First-principles data

Calculations on CuYBaS₃(100) surface in #63 (top layer CuYBaS3, then CuYBaS3, from the bulk band edges) with hybrid DFT (HSE06) yield an ionization energy of 4.68 eV.

With hybrid DFT (HSE06), we obtain for the (001) surface of Al2Te5 in C2/m (ending in half a plane of Te over Te and AlTe, from the bulk band edges) an ionization energy of 5.30 eV.

Calculations on NbCsB₂O₆(010) surface in #31 (top layer O, then Cs and Nb, from the bulk band edges) with hybrid DFT (HSE06) yield an ionization energy of 6.84 eV.

With DFT (r2SCAN), we obtain for the (110) surface of β-Zn2V2O7 in C2/m (ending in O over O and Zn, from the bulk band edges) an ionization energy of 7.52 eV.